Simulation summary

corundum-type Ti2O3, zirconium on the titanium site, dopant: Zr, 25% by LAK (remark: doubtful) => density of states within about 0.4 eV of the Fermi level 0.347 states/eV per atom
Li2RhGa (space group F-43m), gold on the rhodium site, site fraction 1/8 by r2SCAN => density of states within about 0.4 eV of the Fermi level 0.332 states/eV per atom
Sr2CoReO6 (space group I4/m) by PBE => lattice constant a 5.584 Å, lattice constant c 8.011 Å; vs lab value: a = 5.566, c = 7.951 Å (rock-salt-ordered double perovskite)
InGa3Se4 (space group P21/m), sheet, 3 layers by r2SCAN+D3(BJ) (remark: doubtful) => ionization energy 5.56 eV